FeCu$_{2}$Ga$_{4}$ (space group I4/mmm), -3% biaxial strain in (100), no Poisson relaxation / PBEsol (remark: without LO-TO splitting) / maximum zone-center phonon frequency (no LO-TO splitting): 338 cm^-1
ordered Sn$_{0.25}$Si$_{0.75}$O$_{2}$ (space group Pmmm) / MS-B86bl / conduction-band effective mass: 0.35 m₀